Computed values

* Fe3Co4Pt (Cmmm), under uniaxial strain of +2.4% in the [001] direction: PW91 density of states within about 0.2 eV of the Fermi level 0.652 states/eV per atom, spin polarisation near the Fermi level -51.32 %, largest spin moment on one atom 2.786 μB